We ran r²SCAN on Zr6PdAl (space group I4/mmm, No. 139) and found that its DOS(E_F) is 0.88 per eV per atom. We ran r²SCAN on NbNiRhZn (space group I-4m2, No. 119) and found that its Nb 4d projected DOS at the Fermi level (states/eV per Nb atom) is 0.72, its Ni 3d projected DOS at the Fermi level (states/eV per Ni atom) is 0.29, its Rh 4d projected DOS at the Fermi level (states/eV per Rh atom) is 0.20 and its Zn 3d projected DOS at the Fermi level (states/eV per Zn atom) is 0.006. We ran r2SCAN+rVV10 on C9H13NO3 (space group P21, No. 4) and found that its average Bader volume per C atom is 9.6 Å³, its average Bader volume per H atom is 5.2 Å³, its average Bader volume per O atom is 15.4 Å³ and its average Bader volume per N atom is 10.7 Å³. We ran r²SCAN on V6CrAl (space group Pm-3, No. 200) and found that its R(450 nm) is 56 %, its R(550 nm) is 62 %, its R(633 nm) is 64 % and its R(650 nm) is 65 %.